crystal, case, method, remark, result
pristine α-Al2O3(0001), "B atom (bonded to 3 C, and to O of the surface) of intact adsorbed BMe3, coverage 0.73 per nm²", PBEsol ΔSCF on r²SCAN+rVV10 geometries, "its lab check passed, but had no case like this", "core-level B 1s binding energy (from the vacuum level of the adsorbate-free surface, calibrated to one measured line) 195.32 eV"
clean (001) face of HfO2 in the monoclinic phase, "B atom (in BH4; bonded to 4 H, and to Hf of the surface) of reacted B2H6 (split into BH2 (on Hf and O) and BH4 (on Hf)), coverage 0.95 per nm²", HSE06 ΔSCF on r²SCAN+rVV10 geometries, "its lab check passed, but had no case like this; the surface is metastable, as it has a lower form; other products may be lower", "core-level B 1s binding energy (from the vacuum level of the adsorbate-free surface, calibrated to one measured line) 194.11 eV"
"fluorinated wurtzite ZnO(10-10), with 11.9 F per nm²", "B atom (in B2H6; bonded to 3 H, and to O of the surface) of reacted B2H6 (rearranged), coverage 0.75 per nm²", r²SCAN ΔSCF on r²SCAN+rVV10 geometries, "its lab check passed, but had no case like this; the surface is metastable, as it has a lower form; other products may be lower", "core-level B 1s binding energy (from the vacuum level of the adsorbate-free surface, calibrated to one measured line) 196.66 eV"
distorted cubic TaN(100) without adsorbates, "B atom (bonded to 3 F, and to N of the surface) of intact adsorbed BF3, coverage 0.65 per nm²", r²SCAN ΔSCF on r²SCAN+rVV10 geometries, "its lab check passed, but had no case like this; the thin slab distorts; the surface is metastable, as it has a lower form; the slab is probably too thin, so it may be 0.4 eV off", "core-level B 1s binding energy (from the Fermi level, calibrated to one measured line) 194.34 eV"
bare Pt(111) surface, "B atom (in B2H3; bonded to 2 H and B, and to 2 Pt of the surface; one of 2 alike) of reacted B2H6 (split into B2H3 (on Pt) and 3 × H (on Pt)), coverage 0.94 per nm²", PBEsol ΔSCF on r²SCAN+rVV10 geometries, "its lab check passed, but had no case like this; other products may be lower", "core-level B 1s binding energy (from the Fermi level, calibrated to one measured line) 189.07 eV"
clean (101) face of TiO2 in the anatase structure, "B atom (bonded to 3 F, and to O of the surface) of intact adsorbed BF3, coverage 0.86 per nm²", r²SCAN ΔSCF on r²SCAN+rVV10 geometries, "its lab check passed, but had no case like this", "core-level B 1s binding energy (from the vacuum level of the adsorbate-free surface, calibrated to one measured line) 199.05 eV"